First-principles data

Formula; Theory; Remark; Result
interface between Ni(001) and Ca-terminated CaZrO₃(010); r2SCAN+rVV10; this method failed a lab check: a work of adhesion's change between two substrates; "reversible work per unit area to separate the interface into two free surfaces 1.53 J m-2; min(W_sep, 2γ_metal) 1.53 J m-2; Young's contact angle 118 degrees"
R-3m CdCN2(01-12) on Pca21 Bi2MoO6(110); r2SCAN+rVV10; -; "work per unit area to separate the interface into two free surfaces 0.549 J m-2; shortest interatomic distance across the interface 2.24 angstrom; dipole-induced potential shift at the interface -0.199 eV"
CoSi(110)/cubic CdSe(110) junction; r2SCAN+rVV10; this method failed a lab check: work of separation; work per unit area to separate the interface into two free surfaces 1.11 J m-2
Pbcn AlTaO4(001) on Pnma GeSe(100); r2SCAN+rVV10; -; "work per unit area to separate the interface into two free surfaces 0.351 J m-2; shortest interatomic distance across the interface 2.79 angstrom; dipole-induced potential shift at the interface -0.0669 eV"
WC(112̄0)/Ba₂OTe(001) junction; r2SCAN+rVV10; this method failed a lab check: work of separation; work per unit area to separate the interface into two free surfaces 1.47 J m-2
Ti₅Te₄(110)/MgGeN₂(010) junction; r2SCAN+rVV10; this method failed a lab check: work of separation; work per unit area to separate the interface into two free surfaces 1.08 J m-2
Fm-3m Cu(111) on P63/m AcCl3(10-10); r2SCAN+rVV10; this method failed a lab check: work of separation; work per unit area to separate the interface into two free surfaces 0.410 J m-2
GeS(100)/BeO(101̄0) junction; r2SCAN+rVV10; -; "work per unit area to separate the interface into two free surfaces 0.463 J m-2; shortest interatomic distance across the interface 2.80 angstrom; dipole-induced potential shift at the interface 0.526 eV"
Ba₄As₂O(001)/InGaP₂(001) [zincblende (100)] junction; r2SCAN+rVV10; -; "work per unit area to separate the interface into two free surfaces 1.07 J m-2; shortest interatomic distance across the interface 2.61 angstrom; dipole-induced potential shift at the interface -0.932 eV"
Sr₂SnS₄(100)/PbSe(110) junction; r2SCAN+rVV10; -; "work per unit area to separate the interface into two free surfaces 0.602 J m-2; shortest interatomic distance across the interface 2.87 angstrom; dipole-induced potential shift at the interface -0.725 eV"
CaCd₂Sb₂(101̄1)/SnO₂(101) junction, lattice match 2; r2SCAN+rVV10; -; "work per unit area to separate the interface into two free surfaces 1.18 J m-2; shortest interatomic distance across the interface 2.21 angstrom; dipole-induced potential shift at the interface -1.80 eV"
GaP(110)/Ba₂ZrO₄(001) junction; r2SCAN+rVV10; -; "work per unit area to separate the interface into two free surfaces 0.534 J m-2; shortest interatomic distance across the interface 1.82 angstrom; dipole-induced potential shift at the interface 1.95 eV"
rhombohedral BaTiO₃(112̄0)/SnO₂(110) junction, lattice match 3; r2SCAN+rVV10; -; "work per unit area to separate the interface into two free surfaces 1.62 J m-2; shortest interatomic distance across the interface 2.03 angstrom; dipole-induced potential shift at the interface -1.64 eV"
TiGe₂(111)/LaGa₂(101̄1) junction; r2SCAN+rVV10; -; "work per unit area to separate the interface into two free surfaces 1.87 J m-2; shortest interatomic distance across the interface 2.48 angstrom; interfacial contact potential 0.770 eV"
Fm-3m Ag(100) on Fm-3m LaTe(100); r2SCAN+rVV10; -; "work per unit area to separate the interface into two free surfaces 1.23 J m-2; shortest interatomic distance across the interface 2.91 angstrom; interfacial contact potential 1.54 eV"
HfH₂(101)/Cu(111) junction; r2SCAN+rVV10; -; "work per unit area to separate the interface into two free surfaces 2.66 J m-2; shortest interatomic distance across the interface 1.94 angstrom; interfacial contact potential -1.19 eV"
NaH(100)/BaS₃(100) junction, lattice match 2; r2SCAN+rVV10; -; "work per unit area to separate the interface into two free surfaces 0.284 J m-2; shortest interatomic distance across the interface 2.73 angstrom; dipole-induced potential shift at the interface -1.13 eV"
Fm-3m Be2C(111) on F-43m SiC(111)B; r2SCAN+rVV10; -; "work per unit area to separate the interface into two free surfaces 2.70 J m-2; shortest interatomic distance across the interface 1.75 angstrom; dipole-induced potential shift at the interface 0.133 eV"
Pnma YAlO3(100) on Pnma YCrO3(100); r2SCAN+rVV10; -; "work per unit area to separate the interface into two free surfaces 3.93 J m-2; shortest interatomic distance across the interface 1.92 angstrom; dipole-induced potential shift at the interface 0.196 eV"
Ni(100)/CrB₄(101) junction; r2SCAN+rVV10; -; "work per unit area to separate the interface into two free surfaces 4.38 J m-2; shortest interatomic distance across the interface 1.96 angstrom; interfacial contact potential -0.280 eV"
PbTi₃O₇(001)/GaP(111)B junction, lattice match 2; r2SCAN+rVV10; -; "work per unit area to separate the interface into two free surfaces 1.19 J m-2; shortest interatomic distance across the interface 1.89 angstrom; dipole-induced potential shift at the interface -0.0619 eV"
PdHg(101)/Cu₂CdGeSe₄(001) junction; r2SCAN+rVV10; this method failed a lab check: work of separation; work per unit area to separate the interface into two free surfaces 0.827 J m-2
ZrSiSe(001)/Ir₃Si₄(100) junction; r2SCAN+rVV10; -; "work per unit area to separate the interface into two free surfaces 0.986 J m-2; shortest interatomic distance across the interface 2.61 angstrom; interfacial contact potential 0.352 eV"
P21/m MoTe2(001) on Pm-3m HfRu(110); r2SCAN+rVV10; -; "work per unit area to separate the interface into two free surfaces 1.80 J m-2; shortest interatomic distance across the interface 2.53 angstrom; interfacial contact potential 0.199 eV"
Ag₃Sn(100)/CsO(011) junction; r2SCAN+rVV10; this method failed a lab check: work of separation; work per unit area to separate the interface into two free surfaces 0.420 J m-2
CuSbS₂(001)/Cu₂CdSiS₄(010) junction; r2SCAN+rVV10; -; "work per unit area to separate the interface into two free surfaces 0.741 J m-2; shortest interatomic distance across the interface 2.27 angstrom; dipole-induced potential shift at the interface 0.536 eV"
MgO₂H₂(0001)/InP(111)B junction; r2SCAN+rVV10; -; "work per unit area to separate the interface into two free surfaces 0.634 J m-2; shortest interatomic distance across the interface 2.21 angstrom; dipole-induced potential shift at the interface -3.10 eV"
HfS₂(0001)/Te₃SeO₈(001) junction; r2SCAN+rVV10; -; "work per unit area to separate the interface into two free surfaces 0.214 J m-2; shortest interatomic distance across the interface 3.15 angstrom; dipole-induced potential shift at the interface 0.0102 eV"
SrNb₂O₆(010)/Ge(110) junction; r2SCAN+rVV10; -; "work per unit area to separate the interface into two free surfaces 0.906 J m-2; shortest interatomic distance across the interface 1.92 angstrom; dipole-induced potential shift at the interface -1.29 eV"
Sn(100)/RuB₂(001) junction; r2SCAN+rVV10; -; "work per unit area to separate the interface into two free surfaces 2.87 J m-2; shortest interatomic distance across the interface 2.40 angstrom; interfacial contact potential 0.443 eV"
SrZrN₂(101̄4)/Y₂Ti₂O₇(110) junction; r2SCAN+rVV10; -; "work per unit area to separate the interface into two free surfaces 1.48 J m-2; shortest interatomic distance across the interface 1.82 angstrom; dipole-induced potential shift at the interface -0.584 eV"
V(100)/NdRhO₃(001) junction; r2SCAN+rVV10; this method failed a lab check: work of separation; work per unit area to separate the interface into two free surfaces 5.35 J m-2